DFT results

AuAgIn2 in P3m1, at 1 GPa / MACE-MPA-0 (machine-learned potential) (remark: doubtful: it relaxed to a cell whose proportions differ from the given one's by over 8%) / cell volume per atom 21.7 Å³ per atom
Mg3HgAg2 in P4/mmm / GGA-PBEsol / D(E) averaged from about 0.2 eV below to about 0.2 eV above EF 0.295 states/eV per atom